Computed values

When arsenic substituting for sulfur (site 4 of 4) in TaSn3S8 (space group P-3m1, No. 164) (1 of 24 replaced) is calculated with rVV10, the density of states within about 0.4 eV of the Fermi energy is 0.308 states/eV per atom.